Computed values

| compound | symmetry | system | theory | remark | result |
|---|---|---|---|---|---|
| ordered In0.25Al0.125Ga0.625 | Fmmm | Hg substituting for Ga (Hg_{Ga}) (12-fold site), 5% Hg-doped | PBE | - | unit cell dimension a 6.173 Å; unit cell dimension b 8.047 Å; c lattice constant 13.53 Å; mean dopant-site bond length (CN = 12) 3.100 Å; per-atom volume change ΔV/V0 1.233 % |
| KNaSbNbO6 | F-43m | - | PBE | - | bulk modulus B 167 GPa |
| Hg4SeS3 | Pmm2 | - | PBEsol | - | highest Γ-point phonon frequency of the simulation cell 268.9 1/cm |
| TaNbC2 | C2/m | Mo substituting for Nb, 25% Mo | r2SCAN | - | DOS within ~0.4 eV of EF 0.287 states/eV per atom |
| ordered Al0.25Ga0.75Te | - | two-dimensional structure | r2SCAN | - | alloy formation energy referenced to the corresponding AlTe and GaTe sheets -9.020 meV per atom |
| ordered InSe0.5S0.5 | P63mc | two-dimensional structure, N = 2 layers | PBE+D3(BJ) | - | calculated electronic band gap 1.23 eV |
| spinel MnGa2O4 | - | neutral missing Ga atom (V_{Ga}), supercell size: 28 atoms | PBE | - | calculated largest gap near EF 1.079 eV; calculated energy separation between the highest filled and lowest empty states 0.000 eV |
| Ni2Cu | I4/mmm | (100) slab, 4.9 Å thin film | PBEsol | - | workfunction 4.51 eV |
| TiW5 | Cmmm | (010) slab, 20.2 Å thin film | PBEsol | doubtful: it includes the strain energy of another functional's geometry | γ_surf 3.54 J/m2 |
| FeCo | - | film, in (110) orientation,, thickness ≈ 10 Å, Ru substituted for the outermost Co | PBEsol | - | ⟨dNN⟩ 2.426 Å; distance between the outermost atomic planes 8.252 Å; nearest-neighbour distance from a substitution site to the rest of the slab 2.434 Å |
| SrAl4 | I4/mmm | Y substituting for Sr (Y_{Sr}), 1 out of 5 | PBEsol | - | DOS within ~0.4 eV of EF 0.345 states/eV per atom |
| Ta3AlC2 MAX phase | - | Fe substituting for Al (Fe_{Al}), 25% Fe-doped | r2SCAN | - | DOS within ~0.4 eV of EF 0.270 states/eV per atom; degree of spin polarisation around EF 7.55 %; net spin magnetisation per cell 2.046 Bohr magnetons; maximum site-projected spin moment 2.300 Bohr magnetons |
| GeCSi10 | P1 | P substituting for Si (P_{Si}) (site 7 of 10), 1 out of 30 | WC | - | calculated energy separation between the highest filled and lowest empty states 0.000 eV |
| LiMg2 | R32 | - | PET-MAD-S 1.6 (machine-learned potential) | - | formation enthalpy -0.03 eV/atom |
| Mo2GaC MAX phase | - | neutral missing Ga atom (V_{Ga}), pure-element reservoirs, 32-atom supercell | PET-OMat-S (machine-learned potential) | - | defect formation energy 2.15 eV |
| ZnCdIn4O8 | F-43m | - | PBEsol | - | conduction-band effective mass 0.16 m₀ |
| ordered Zr0.5Ti0.5Se2 | - | Nb substituting for Ti (Nb_{Ti}) in a sheet, 25% Nb-doped | PBE | doubtful: the average over energy may be far from the value at the Fermi level itself, and can even change the other way | DOS within ~0.4 eV of EF 0.286 states/eV per atom |
| GaAl3PAs3 | R3m | (11-20) surface, 6.0 Å film | PBE | - | ionization potential (IP) 5.37 eV |
| Ti4SiPd | P-6m2 | (11-20) surface, 9.0 Å film | PET-MAD-S 1.6 (machine-learned potential) | - | γ_surf 1.83 J/m2 |
| ZnO | P63mc | Cu substituting for Zn (Cu_{Zn}) (site 1 of 2), 25% Cu-doped | TPSS | doubtful | net spin magnetisation per cell 0.480 Bohr magnetons; maximum site-projected spin moment 0.290 Bohr magnetons |
| MoReS4 | Pm | two-dimensional structure, N = 2 layers | r2SCAN+D3(BJ)-ATM | - | workfunction 4.55 eV |
| TiMoN2 | P-6m2 | - | PBE | - | V/N 9.8 Å³/atom |
| bcc Fe | - | (001) slab, 7.2 Å thin film | PBEsol | - | ⟨dNN⟩ 2.411 Å; slab thickness d between the centres of the outermost atoms 5.602 Å; minimum atomic pair distance r_min 2.404 Å |
| PbBr2 | - | Sb substituting for Pb (Sb_{Pb}) in a sheet, 25% Sb-doped | PBE | - | E_vac − E_CBM 4.80 eV |